Simulation summary

CaRhZn (Pnma), (110) surface, 11.1 Å film / r²SCAN / mean nearest-neighbor separation 2.619 angstrom / film thickness t from the outermost nuclear positions 10.69 angstrom / shortest interatomic distance d_min 2.388 angstrom